1. Na$_{3}$Dy(BO$_{3}$)$_{2}$ (No. 19): r2SCAN, Reuss's bound at 300 K Reuss bulk modulus at 300 K by r2SCAN 63.7 GPa
2. Hf4Al3 (P6/mmm): r2SCAN, Reuss's bound at 300 K Reuss bulk modulus at 300 K by r2SCAN 118.9 GPa
3. RbTaMoO$_{6}$ (No. 76): r2SCAN, Reuss's bound at 300 K Reuss bulk modulus at 300 K by r2SCAN 78.8 GPa
4. VCoB$_{3}$ (No. 63): r2SCAN, Reuss's bound at 300 K Reuss bulk modulus at 300 K by r2SCAN 291 GPa